{"formula": "Cu2Zn3", "sg": "No. 43", "case": "neutral C(i), 30-atom supercell", "xc": "r2SCAN meta-GGA", "DOS within ~0.4 eV of EF [states/eV per atom]": 0.211}
{"formula": "β-Ge3N4", "sg": "P63/m", "case": "Sc substituting for Ge, 1 in 12", "xc": "vdW-DF2", "calculated maximum gap around the Fermi energy [eV]": 1.781, "calculated energy separation between the highest filled and lowest empty states [eV]": 0.000}
{"formula": "Mn3Sb", "case": "film, in (111) orientation,, thickness ≈ 9 Å", "xc": "DFT-LDA", "work function φ [eV]": 4.61}
{"formula": "Ag2CuInSe4", "sg": "I-42m", "case": "(100) surface, 7.1 Å film", "xc": "r2SCAN meta-GGA", "work function φ [eV]": 5.61}
{"formula": "(001) Ag4Au4Pd surface", "sg": "No. 139", "case": "4.0 Å slab", "xc": "r2SCAN meta-GGA", "mean NN distance [Å]": 2.801, "z_max − z_min of the slab's atomic positions [Å]": 2.045, "shortest interatomic contact [Å]": 2.766}
{"formula": "CCo2MnSc", "sg": "No. 123", "xc": "SCAN+rVV10", "calculated E_gap [eV]": 0.00}
{"formula": "BiInS3", "sg": "No. 62", "case": "As(Bi), 1 in every 8 substituted", "xc": "r2SCAN meta-GGA", "substitution energy E_sub [eV]": 0.79}
{"formula": "Al4Cu3", "sg": "No. 166", "xc": "DFT (PBEsol)", "DOS within ~0.4 eV of EF [states/eV per atom]": 0.319}
{"formula": "AgAu2Zn", "sg": "No. 166", "xc": "r²SCAN+SOC", "DOS within ~0.2 eV of EF [states/eV per atom]": 0.247, "average vF [10⁵ m/s]": 11.77}
{"formula": "AsCuO4", "sg": "No. 15", "case": "N(O) (site 2 of 2), 12.5% N doping", "xc": "HSE06 hybrid DFT", "calculated maximum gap around the Fermi energy [eV]": 2.284, "calculated energy separation between the highest filled and lowest empty states [eV]": 2.230, "net μ_spin per cell [μ_B]": 1, "largest single-site spin moment (m_max) [μ_B]": 0.843}
{"formula": "β-yttrium disilicate", "sg": "No. 12", "case": "Ag(Y), 25% Ag doping", "xc": "DFT (PBEsol)", "calculated maximum gap around the Fermi energy [eV]": 3.446, "calculated energy separation between the highest filled and lowest empty states [eV]": 0.000}
{"formula": "Al2In4NP5", "sg": "No. 6", "case": "Sn(P) (site 4 of 5), 1 in every 10 substituted", "xc": "HISS", "remark": "doubtful", "net μ_spin per cell [μ_B]": 0.250, "largest single-site spin moment (m_max) [μ_B]": 0.071}
{"formula": "Ta8Zn", "case": "(110) film, about 14 Å thick, with Nb for the outermost Ta", "xc": "DFT-LDA", "DOS within ~0.2 eV of EF [states/eV per atom]": 0.944}
{"formula": "Sr7Ca3", "sg": "C2/m", "case": "Sc substituting for Sr (site 3 of 4), 2.86% Sc", "xc": "r2SCAN meta-GGA", "unit cell dimension a [Å]": 21.27, "unit-cell parameter b [Å]": 5.916, "cell length c [Å]": 8.353, "⟨dNN⟩ (dopant site, 12-fold coordination) [Å]": 4.028, "ΔV_atom/V_atom [%]": -1.702}
{"formula": "(100) Mg3O4Zn surface", "sg": "No. 44", "case": "7.0 Å slab", "xc": "rigid-ion Morse (force field)", "surface energy [J m⁻²]": 1.16}
{"formula": "Fr2NaFeCl6", "sg": "Fm-3m", "case": "(110) surface, 14.6 Å film", "xc": "HSE06 hybrid DFT", "mean NN distance [Å]": 2.679, "z_max − z_min of the slab's atomic positions [Å]": 14.44, "shortest interatomic contact [Å]": 2.270}
{"formula": "Y2NiGe3", "sg": "P6/mmm", "xc": "DFT-LDA", "DOS within ~0.4 eV of EF [states/eV per atom]": 0.385}
{"formula": "MoNbRhTa", "sg": "No. 216", "case": "neutral v(Rh), 32-atom cell, μi = μi(pure element)", "xc": "r2SCAN meta-GGA", "remark": "doubtful", "defect formation energy [eV]": 2.81}
{"formula": "Cd4S4TeZn", "sg": "No. 160", "case": "Au(Cd) (site 4 of 4), 1 in every 16 substituted", "xc": "DFT (PBEsol)", "remark": "doubtful: it includes the strain energy of another functional's geometry", "substitution energy E_sub [eV]": 2.07}
{"formula": "CoGeHf", "sg": "No. 62", "xc": "MACE-MPA-0 (machine-learned potential)", "enthalpy of formation [eV atom⁻¹]": -0.69}
{"formula": "CdIn4Sb4Se", "sg": "No. 8", "case": "neutral v(Sb) (site 1 of 4), 30-atom cell, μi = μi(pure element)", "xc": "DFT (PBEsol)", "defect formation energy [eV]": 2.10}
{"formula": "BiIrSbZr6", "sg": "No. 174", "xc": "PET-OMat-S (machine-learned potential)", "enthalpy of formation [eV atom⁻¹]": -0.57}
{"formula": "Cd4HgS4Se", "sg": "Imm2", "case": "(010) surface, 4.2 Å film", "xc": "HSE06 hybrid DFT", "ionisation energy [eV]": 6.12}
{"formula": "Ca5Ir3O12", "sg": "P-62m", "case": "Bi substituting for Ir, 1 in 6", "xc": "r2SCAN meta-GGA", "unit cell dimension a [Å]": 9.421, "cell length c [Å]": 3.219, "⟨dNN⟩ (dopant site, 6-fold coordination) [Å]": 2.140, "ΔV_atom/V_atom [%]": 2.084}